DFT results

Calculations on an SnS-type monolayer of GeSe (uniform polarization reversal at fixed lattice, s is the path length over all atoms) with r²SCAN+rVV10 (remark: not checked against measurements) yield a polar metal displacement u_armchair at s = 0.16 Å of 0.51 angstrom, a polar metal displacement u_armchair at s = 0.37 Å of 0.37 angstrom, a polar metal displacement u_armchair at s = 0.6 Å of 0.21 angstrom, a polar metal displacement u_armchair at s = 0.91 Å of 0.03 angstrom and a polar metal displacement u_armchair at s = 1.12 Å of 0.00 angstrom.